DFT-LDA gives CdSnBr$_{4}$ (C2/m, #12) a lowest q = 0 optical phonon frequency ν$_{opt}$ (minus sign if imaginary) of 41.44 cm-1. DFT (PBEsol) gives PbSi$_{3}$C$_{4}$ (Cm, #8) a lowest q = 0 optical phonon frequency ν$_{opt}$ (minus sign if imaginary) of 118.3 cm-1. RPBE gives a sheet of GaS (both in-plane lattice constants changed by +1.2%) a lowest q = 0 optical phonon frequency ν$_{opt}$ (minus sign if imaginary) of 68.40 cm-1. WC gives a sheet of Ge$_{2}$SSe a lowest q = 0 optical phonon frequency ν$_{opt}$ (minus sign if imaginary) of 74.86 cm-1.